First-principles data

| crystal | symmetry | system | functional | result |
|---|---|---|---|---|
| Mg6ZrSc7 | Amm2 | - | SOGGA11 | electronic density of states near the Fermi level (within about 0.4 eV) 1.171 states/eV per atom; energy relative to the composition-weighted average of Mg3Zr4 and Mg3Sc4 in their I4/mmm forms -2.166 meV/atom |
| NaLiPo | #129 | Zn at the Li position (Zn_Li), site fraction 1/8 | GGA-PBEsol | ΔE_sub 2.0 eV |